We ran EV93 on Hg substituting for Zn in ZnNiGaO4 (Imma) (on 1 of 4 sublattice sites) and found that its density of states N(E) averaged over approximately E_F ± 0.4 eV is 0.223 states/eV per atom, its DOS spin polarization near E_F is 93.89 %, its net μ_spin per cell is 3.998 μ_B and its maximum local spin moment is 1.048 μ_B.